First-principles data

We ran r2SCAN shifted to the HSE06 gap on vaterite-type GdBO3 [C2/c, monoclinic] and found that its photon energy hν at the 1 per micron onset of direct absorption is 7.06 eV, its calculated absorption threshold measured from the band-gap energy is 0.07 eV, its photon energy hν at the 10 per micron onset of direct absorption is 7.42 eV, its direct contribution to the absorption coefficient at 589 nm is 0.00 per μm and its ideal PCE at 0.5 μm absorber thickness (direct transitions only) is 0.0 %.
We ran r2SCAN+rVV10 shifted to the HSE06 gap on C15H13ClO5 [P-1] and found that its photon energy hν at the 1 per micron onset of direct absorption is 3.25 eV, its calculated absorption threshold measured from the band-gap energy is 0.04 eV, its photon energy hν at the 10 per micron onset of direct absorption is 3.32 eV, its direct contribution to the absorption coefficient at 589 nm is 0.00 per μm and its ideal PCE at 0.5 μm absorber thickness (direct transitions only) is 2.3 %.